First-principles data

ordered Mg0.8Zn0.2O [Cmmm]
functional: DFT-HSE06
computed least direct gap: 5.55 eV

Na3SbO [P1]
functional: DFT-r2SCAN
shear modulus: 14 GPa
Young's modulus: 35 GPa